DFT results

Formula & Space group & Functional & Result \\
\hline
MgHf3P4 & P2/c & r²SCAN & resistivity times mean free path along worst axis 24.6 ×10⁻¹⁶ Ω m² \\
orthorhombic In4PtSr & Pmma & r²SCAN & resistivity times mean free path along worst axis 24.4 ×10⁻¹⁶ Ω m² \\
tetragonal Sn6MgLa & P4/mmm & r²SCAN & resistivity times mean free path along worst axis 17.9 ×10⁻¹⁶ Ω m² \\
tetragonal Mo2V3Nb & P4/mmm & r²SCAN & resistivity times mean free path along worst axis 10.4 ×10⁻¹⁶ Ω m² \\
monoclinic Ag2Mg3La2 & C2/m & r²SCAN & resistivity times mean free path along worst axis 23.3 ×10⁻¹⁶ Ω m² \\
monoclinic Mn8CrNb3 & Cm & r²SCAN & resistivity times mean free path along worst axis 40.3 ×10⁻¹⁶ Ω m²; spin polarisation of current -27 % \\
tetragonal Al3CuZr12 & P4/mmm & r²SCAN & resistivity times mean free path along worst axis 16.6 ×10⁻¹⁶ Ω m² \\
Sr2Zn4Ga3Ge & P-4m2 & r²SCAN & resistivity times mean free path along worst axis 25.6 ×10⁻¹⁶ Ω m² \\
LaRh6Ge3Si & P-6m2 & r²SCAN & resistivity times mean free path along worst axis 23.0 ×10⁻¹⁶ Ω m² \\
orthorhombic GaCaSr & Pnma & r²SCAN & resistivity times mean free path along worst axis 26.3 ×10⁻¹⁶ Ω m² \\
monoclinic ZnPt8Fe2 & C2/m & r²SCAN & resistivity times mean free path along worst axis 18.4 ×10⁻¹⁶ Ω m²; spin polarisation of current 39 % \\
La2Pd3Zn4Ga & P-4m2 & r²SCAN & resistivity times mean free path along worst axis 39.3 ×10⁻¹⁶ Ω m² \\
orthorhombic Co2NbY2 & Immm & r²SCAN & resistivity times mean free path along worst axis 39.2 ×10⁻¹⁶ Ω m² \\
tetragonal Sn3InCu4Ca2 & P-4m2 & r²SCAN & resistivity times mean free path along worst axis 15.8 ×10⁻¹⁶ Ω m² \\
orthorhombic Ga5Cu3Sr2 & Ibam & r²SCAN & resistivity times mean free path along worst axis 18.6 ×10⁻¹⁶ Ω m² \\
monoclinic Zn4Co2Y3 & C2/m & r²SCAN & resistivity times mean free path along worst axis 42.2 ×10⁻¹⁶ Ω m² \\